{"formula": "HfTi₃N₄", "sg": "Cmmm", "xc": "r2SCAN+rVV10", "ΔEf [eV/atom]": -2.0}
{"formula": "MgGa2SiN4", "sg": "Pmn21", "xc": "optB86b-vdW", "ΔEf [eV/atom]": -0.9}
{"formula": "monoclinic BiSbO4", "sg": "C2/c", "case": "no spin", "xc": "r2SCAN meta-GGA", "ΔEf [eV/atom]": -1.1}
{"formula": "Sr3MoN4", "sg": "C2/c", "xc": "r2SCAN meta-GGA", "ΔEf [eV/atom]": -1.1}
{"formula": "Pt₄Ge", "sg": "Cmmm", "xc": "r2SCAN meta-GGA", "ΔEf [eV/atom]": -0.2}
{"formula": "Li₂W₂O₇", "sg": "P1̄", "xc": "r2SCAN meta-GGA", "ΔEf [eV/atom]": -2.4}
{"formula": "Sc₅Bi₄Se", "sg": "R3̄m", "xc": "r2SCAN+rVV10", "ΔEf [eV/atom]": -1.0}
{"formula": "Fe₂Ga₂Se₅", "sg": "P3̄m1", "xc": "r2SCAN+rVV10", "ΔEf [eV/atom]": -0.5}
{"formula": "Hf₄O", "sg": "Pm3̄m", "case": "non-spin-polarized", "xc": "r2SCAN meta-GGA", "ΔEf [eV/atom]": -1.1}
{"formula": "CuRuO4", "sg": "I41md", "xc": "r2SCAN meta-GGA", "ΔEf [eV/atom]": -0.9}
{"formula": "Hf36CoSi17C18", "sg": "Amm2", "xc": "r2SCAN meta-GGA", "ΔEf [eV/atom]": -0.8}
{"formula": "Ta₂MoIr", "sg": "Fm3̄m", "xc": "r2SCAN meta-GGA", "ΔEf [eV/atom]": -0.4}
{"formula": "Y₂Tc₃Al", "sg": "R3̄m", "xc": "r2SCAN meta-GGA", "ΔEf [eV/atom]": -0.3}
{"formula": "Na₄Ti₅O₁₂", "sg": "P3̄", "xc": "r2SCAN+rVV10", "ΔEf [eV/atom]": -3.0}
{"formula": "SrPd₂Zn₄", "sg": "Pnma", "xc": "r2SCAN meta-GGA", "ΔEf [eV/atom]": -0.4}
{"formula": "RbNdS₂", "sg": "R3̄m", "xc": "r2SCAN meta-GGA", "ΔEf [eV/atom]": -2.1}
{"formula": "Sr₃Sn", "sg": "Pm3̄m", "xc": "r2SCAN meta-GGA", "ΔEf [eV/atom]": -0.4}
{"formula": "GeTe₃", "sg": "Pmm2", "xc": "r2SCAN+rVV10", "ΔEf [eV/atom]": 0.1}
{"formula": "Sb₂OSe₂", "sg": "C2/m", "xc": "r2SCAN+rVV10", "ΔEf [eV/atom]": -0.7}
{"formula": "LuMg₂Ir", "sg": "Cmcm", "xc": "r2SCAN meta-GGA", "ΔEf [eV/atom]": -0.5}
{"formula": "Ni3RuSi4", "sg": "R3", "xc": "r2SCAN meta-GGA", "ΔEf [eV/atom]": -0.5}
{"formula": "ScVC2", "sg": "R-3m", "xc": "r2SCAN meta-GGA", "ΔEf [eV/atom]": -0.6}
{"formula": "SrMn(SeO₃)₂", "sg": "P2₁/c", "xc": "r2SCAN+U", "ΔEf [eV/atom]": -1.8}
{"formula": "Ta2Ni3Rh3", "sg": "Pmmm", "xc": "r2SCAN meta-GGA", "ΔEf [eV/atom]": -0.5}